DFT-r2SCAN gives a Ga atom (bonded to 4 O; 3.28 Å from the defect) at interstitial H (charge -1; as a hydroxyl; nearest metals Zn at 2.3 Å, Zn at 2.5 Å, Zn at 2.6 Å, In at 2.7 Å and Ga at 3.3 Å) in glassy InGaZnO₄ (remark: such values missed their lab check; a learned potential made the glass; it may ionize in a larger cell; metals trap two of the electrons, and in HSE06 such forms are almost never as stable as charge +1) a ⁷¹Ga C_Q of -17.2 MHz and a quadrupolar asymmetry parameter η_Q of 0.84.